DFT (PBEsol) predicts that CaCu5-type ThNi5 ((0001) plane strained biaxially by +0.75%) has a density of electronic states g(E) within roughly 0.2 eV on either side of the Fermi level of 1.078 states/eV per atom, an electron spin polarization in an energy window around EF of -23.32 %, a maximum local spin moment of 0.261 Bohr magnetons, a strain energy Es of 1.622 meV per atom and an avg. in-plane stress (+ = tension) of 2.420 GPa.

DFT (PBEsol) gives MoCrC2 [#194] (ε_biax = -3% in the (0001) plane, all other strains zero) (remark: doubtful: the average over energy may be far from the value at the Fermi level itself, and can even change the other way) a density of electronic states g(E) within roughly 0.2 eV on either side of the Fermi level of 0.294 states/eV per atom.

PET-OMat-S (machine-learned potential) gives ordered Ga0.5Al0.5P [#160] (+2.4% shear, axes [0001] and [1-100]) a lowest ω_opt(Γ) (< 0 if imaginary) of 73.64 cm-1.

PET-MAD-S 1.6 (machine-learned potential) predicts that In5GaN3As3 [#8] has a cell volume per atom of 20.4 A^3/atom.